{"formula": "PdPtGeSi", "sg": "#31", "case": "in the unit cell of PtNiGeSi", "xc": "HSEsol+SOC", "electronic density of states near the Fermi level (within about 0.2 eV) [states/eV per atom]": 0.199}
{"formula": "RhZr", "sg": "#62", "xc": "PBEsol", "room-temperature resistivity [μΩ cm]": 32.1}
{"formula": "BeLiAs", "sg": "#186", "xc": "MS-B86bl", "CBM effective mass [m_0]": 0.40}
{"formula": "Mo3Co", "sg": "#71", "xc": "HISS", "wavenumber of the lowest-lying optical phonon at the Brillouin zone centre (negative if imaginary) [cm⁻¹]": 168.3}
{"formula": "BeMg3Se2Te2", "sg": "Pmm2", "xc": "r2SCAN+D3(BJ)", "wavenumber of the lowest-lying optical phonon at the Brillouin zone centre (negative if imaginary) [cm⁻¹]": 41.85, "average high-frequency dielectric constant": 5.065, "n∞ (orientational average)": 2.251}
{"formula": "Li2Ba2ZrS5", "sg": "C2/m", "xc": "r2SCAN+D3(BJ)", "static εr": 30.8}
{"formula": "Al2GaB2N5", "sg": "#160", "xc": "r2SCAN", "heat of formation [eV atom⁻¹]": -0.96}
{"formula": "PtRuTiHfSb2", "sg": "#9", "case": "uniaxially strained by +2.4% along [010], zero transverse strain", "xc": "PBEsol", "calculated minimum direct band gap [eV]": 0.867}
{"formula": "Ca3SeC3", "sg": "P-6m2", "case": "-2.25% uniaxial strain along [0001]", "xc": "HSE06", "remark": "without LO-TO splitting", "top zone-centre optical mode [cm⁻¹]": 1774}
{"formula": "ordered GeS0.25Te0.75", "sg": "#166", "xc": "PBEsol", "elastic constant C44 [GPa]": 68.07, "Poisson's ratio (Voigt–Reuss–Hill average)": 0.193, "polycrystalline longitudinal elastic wave velocity vl [km s⁻¹]": 4.438, "isotropic aggregate VS [km s⁻¹]": 2.738, "Debye temperature from elastic wave velocities [K]": 312.2}
{"formula": "Ga5PN2Sb2", "sg": "#160", "xc": "r2SCAN+D4", "electronic density of states near the Fermi level (within about 0.2 eV) [states/eV per atom]": 0.197}
{"formula": "MoLiRbO4", "sg": "#82", "xc": "EV93", "average high-frequency dielectric constant": 2.536, "n∞ (orientational average)": 1.592, "optical birefringence (extraordinary minus ordinary)": 0.007}
{"formula": "ordered Cd0.5Zn0.5S", "sg": "#115", "case": "pressure: 1.5 GPa", "xc": "PET-OMat-S (machine-learned potential)", "cell volume per atom [Å³/atom]": 22.5}
{"formula": "Pt5PdCo2", "sg": "#139", "case": "ε_[001] = +2.4%, uniaxial", "xc": "MS0", "electronic density of states near the Fermi level (within about 0.2 eV) [states/eV per atom]": 1.462, "electron spin polarization in an energy window around EF [%]": -55.29, "largest local magnetic moment (spin contribution) [μ_B]": 2.272}
{"formula": "Hf3Si5C8", "sg": "#156", "xc": "PET-MAD-S 1.6 (machine-learned potential)", "G_VRH [GPa]": 72.64, "polycrystalline Young's modulus (Hill) [GPa]": 191.7, "elastic constant C11 [GPa]": 332.2, "elastic constant C12 [GPa]": 90.54, "elastic constant C13 [GPa]": 94.63, "elastic constant C33 [GPa]": 367.3}
{"formula": "1T-PtS2", "case": "+3% biaxial strain in (10-10), no Poisson relaxation", "xc": "HSE06+D3", "average nearest-neighbor distance [Å]": 2.373, "shortest center-to-vertex distance in the S coordination polyhedron [Å]": 2.373, "longest S bond length in the first coordination shell [Å]": 2.391}
{"formula": "CaInGe", "sg": "P63/mmc", "xc": "PBEsol", "heat of formation [eV atom⁻¹]": -0.38}
{"formula": "Sc3Sb2Te", "sg": "#71", "xc": "r2SCAN", "cell volume per atom [Å³/atom]": 25.5}
{"formula": "Al3Nb4", "sg": "#191", "xc": "r2SCAN", "room-temperature resistivity [μΩ cm]": 49.9}
{"formula": "ordered Sr2Zn0.5Cd0.5", "sg": "#65", "xc": "LDA (VWN)", "electronic density of states near the Fermi level (within about 0.4 eV) [states/eV per atom]": 0.894}
{"formula": "GaIrSc", "sg": "#187", "xc": "PET-MAD-S 1.6 (machine-learned potential)", "cell volume per atom [Å³/atom]": 16.7}
{"formula": "ordered Sn0.875Si0.125", "sg": "#160", "case": "biaxially strained by +0.75% in the (11-20) plane", "xc": "MS-PBEl", "electronic density of states near the Fermi level (within about 0.2 eV) [states/eV per atom]": 0.062}
{"formula": "KTlCl2", "sg": "#166", "xc": "r2SCAN", "remark": "without LO-TO splitting", "top zone-centre optical mode [cm⁻¹]": 153}
{"formula": "FrRbAg2Te2", "sg": "P-3m1", "xc": "r2SCAN+SOC", "heat of formation [eV atom⁻¹]": -0.75}
{"formula": "SnZrYC", "sg": "#187", "xc": "PBEsol", "elastic constant C33 [GPa]": 206.2, "elastic constant C44 [GPa]": 67.16, "Poisson's ratio (Voigt–Reuss–Hill average)": 0.236, "polycrystalline longitudinal elastic wave velocity vl [km s⁻¹]": 5.543, "isotropic aggregate VS [km s⁻¹]": 3.259, "Debye temperature from elastic wave velocities [K]": 400.4}
{"formula": "Ca2La4CoNi3", "sg": "Cm", "xc": "MACE-MPA-0 (machine-learned potential)", "cell volume per atom [Å³/atom]": 26.5}
{"formula": "Mo2Nb2CN3", "sg": "#10", "xc": "vdW-DF3-opt2", "cell volume per atom [Å³/atom]": 10.3}
{"formula": "BaPtZnGe2", "sg": "I-4m2", "xc": "PBEsol", "electronic density of states near the Fermi level (within about 0.2 eV) [states/eV per atom]": 0.420}
{"formula": "TlK2AsBr6", "sg": "#146", "xc": "r2SCAN", "remark": "without LO-TO splitting", "top zone-centre optical mode [cm⁻¹]": 159}
{"formula": "BiAg2Ni3", "sg": "#187", "xc": "HSE06", "bulk modulus K [GPa]": 107}
{"formula": "Zn4AgAu3", "sg": "#166", "xc": "r2SCAN", "cell volume per atom [Å³/atom]": 15.6}
{"formula": "NiP2", "sg": "Pnnm", "xc": "r2SCAN", "remark": "without LO-TO splitting", "top zone-centre optical mode [cm⁻¹]": 476}